Si0.5Ge0.5(100), dimers OH-terminated on Si and H-terminated on Ge, alternating sides along the row, band of the Ge-H stretch of GeH bonded to Ge and two Si (one mode per cell) at the reacting site after the step O-H* + Hf(NMe2)4 → O-Hf(NMe2)3* + HNMe2, cell area 1.2 nm²
functional: r²SCAN+rVV10
remark: one random arrangement of the alloy; the product may have lower forms
harmonic wavenumber: 2016 cm-1
anharmonic wavenumber (Morse estimate): 1933 cm-1
harmonic wavenumber with D in place of H: 1435 cm-1